First-principles data

| formula | space group | case | functional | remark | result |
|---|---|---|---|---|---|
| alpha-quartz SiO2 | P3221 | As on Si's site next to Mg on Si's site, charge -1, atom: As with 4 O at 1.62 to 1.71 Å, part of the defect | DFT (r2SCAN) | - | net Bader charge on As in the ground state 2.77 e |
| amorphous InGaZnO4 (cooled at 3 K/ps) | - | O atom (bonded to 2 In and 2 Zn at 2.00 to 2.21 Å), defect-free, quenched sample 3 | HSE06 on r2SCAN geometries | such values missed their lab check; a learned potential made the glass | C_Q (e²qQ/h) of ¹⁷O 3.18 MHz |